Calculated properties

Crystal & System & Method & Remark & Result \\
\hline
amorphous Y2O3 & reaction Y-O + NH3 → Y-NH2 + H-O of one molecule with one Y-O bond, at one 2.21 Å bond picked as typical, with the attacked Y bonded to 6 O, and the leaving O to 4 Y at angles of 94°, 106° and 132° to the bond & transition-state theory on r²SCAN+rVV10 & not checked against measurements; a learned potential made the glass; other bonds change too; the search is unsure in glasses with a metal; the highest of 2 saddles; the attacked bond doesn't fully break; includes a lasting rearrangement of the glass; no tunnelling or back reaction & log10 of the number of reactions per bond per second at 400 °C when equilibrated with the gas at 1 bar -10.1; log10 of the number of reactions per bond per second at 900 °C when equilibrated with the gas at 1 bar -3.6 \\
hydrogenated amorphous silicon, with 10% H (modelled as H12Si108) & reaction Si-H + CH3OH → Si-OCH3 + H2 of one molecule with one Si-H bond, at one 1.5 Å bond picked for a low transition state, with the attacked Si bonded to H at 1.50, Si at 2.32, Si at 2.36 and Si at 2.37 Å, and the leaving H to 1 Si & transition-state theory on r²SCAN+rVV10 & not checked against measurements; a learned potential made the glass; other bonds change too; some cells of the glass have a lower form; no tunnelling or back reaction & log10 of the number of reactions per bond per second at 400 °C when equilibrated with the gas at 1 bar -4.8; log10 of the number of reactions per bond per second at 900 °C when equilibrated with the gas at 1 bar -0.7 \\
amorphous HfAl2O5 & reaction Hf-O + H2 → Hf-H + H-O of one molecule with one Hf-O bond, at one 2.09 Å bond picked for a low transition state, with the attacked Hf bonded to 6 O, and the leaving O to 2 Al and 1 Hf at angles of 99° and 111° to the bond & transition-state theory on r²SCAN+rVV10 & not checked against measurements; a learned potential made the glass; other bonds change too; may be several orders of magnitude too high; the search is unsure in glasses with a metal; rough, as the saddle's unstable mode wasn't resolved; the attacked bond doesn't fully break; no tunnelling or back reaction & log10 of the number of reactions per bond per second at 25 °C when equilibrated with the gas at 1 bar -18.4 \\
amorphous TiO2 & reaction Ti-O + H2S → Ti-SH + H-O of one molecule with one Ti-O bond, at one 2.08 Å bond picked for a low transition state and for a low product, with the attacked Ti bonded to 5 O, and the leaving O to 2 Ti at an angle of 143° to the bond & transition-state theory on r²SCAN+rVV10 & not checked against measurements; a learned potential made the glass; other bonds change too; may be several orders of magnitude too high; the search is unsure in glasses with a metal; the attacked bond doesn't fully break; includes a lasting rearrangement of the glass; no tunnelling or back reaction & log10 of the number of reactions per bond per second at 25 °C when equilibrated with the gas at 1 bar -8.1 \\